With HSE06 (partly with r2SCAN force constants) + T-matrix and Boltzmann transport, we obtain for a magnesium-on-carbon substitution in beta-silicon carbide (q = 0, Mg displaced into an interstitial–vacancy-like geometry, n_def = 1 × 10²⁰ cm⁻³) (remark: the same calculation in r2SCAN missed its lab check; may not be converged in the phonon mesh; from a small supercell, whose images affect the defect strongly) a lattice thermal conductivity κ_L at 300 K for a boundary mean free path of 20 nm of 24.6 W/m-K, a lattice thermal conductivity κ_L at 300 K for a boundary mean free path of 100 nm of 45.5 W/m-K and a lattice thermal conductivity κ_L at 300 K for a boundary mean free path of 1000 nm of 73.5 W/m-K.
With PBEsol (partly with r2SCAN force constants) + T-matrix and Boltzmann transport, we obtain for an arsenic-on-indium substitution in zincblende indium phosphide in #216 (charge state +1, 1 unpaired electron, free-carrier scattering neglected, defect concentration 1 × 10²⁰ cm⁻³) (remark: the same calculation in r2SCAN missed its lab check on dopants that give free carriers; leaves out scattering by the defect's spin or reorientation; from a small supercell, whose images affect the defect strongly) a κ_L (300 K, defect mass perturbation only) of 39.4 W/m-K.
Calculations on interstitial Al in wurtzite GaN in P63mc (charge +1, no free-carrier scattering, 1e20 defects/cm³, averaged over directions) with PBEsol (partly with r2SCAN force constants) + T-matrix and Boltzmann transport (remark: the same calculation in r2SCAN missed its lab check on dopants that give free carriers; the defect's scattering is probably a little low; rough, as an atom is too loosely held to be harmonic) yield a lattice thermal conductivity κ_L at 300 K for a boundary mean free path of 20 nm of 14.2 W/m-K, a lattice thermal conductivity κ_L at 300 K for a boundary mean free path of 100 nm of 28.8 W/m-K and a lattice thermal conductivity κ_L at 300 K for a boundary mean free path of 1000 nm of 49.1 W/m-K.